First-principles data

Compound & Space group & System & Method & non-dissociative CH₄ adsorption energy with the r2SCAN functional [eV] \\
\hline
VSiO3 & C2/c & (110) surface & DFT (r2SCAN) & -0.33 \\
AuPt₄Mg(131) surface & Cmmm, orthorhombic & - & DFT (r2SCAN) & -0.11 \\
Pd₃Zr₃Sb₄(110) surface & I4̄3d, cubic & - & DFT (r2SCAN) & -0.23 \\
Ga₂Cu₂Te₃S(101) surface & C2, monoclinic & - & DFT (r2SCAN) & -0.09 \\